Simulation summary

Crystal; Space group; System; Functional; Remark; Result
HfZrO4; Pc; La on Zr's site, net spin 1 μB at charge 0 and 0 μB at charge -1; r²SCAN; "the same atoms are lower as another defect; such energies were too low in their lab check"; vertical emission energy for radiative capture of an electron by the defect in charge state 0 3.14 eV
4H-SiC; -; silicon-site vanadium paired with a carbon-site vacancy, in the hh configuration (C on h, Si on h), M = 1 μB (q = +2) and 2 μB (q = +1), metastable structure at q = +2; r²SCAN; "one charge would lose its carrier to a band; such energies were too low in their lab check"; "vertical emission energy for radiative capture of an electron by the defect in charge state +2 2.44 eV; E_opt (vertical), hole photoionization to the valence band from charge +2 0.17 eV"
baddeleyite-type HfO2; -; hafnium-site lanthanum paired with a copper interstitial defect (La_Hf–Cu_i), total magnetic moment 1 μB for q = -1 and 0 μB for q = -2; HISS; "one charge is never the lowest (negative U); the host also self-traps holes; such values missed their lab check"; classical (Franck-Condon) emission energy for radiative hole capture at charge -2 4.50 eV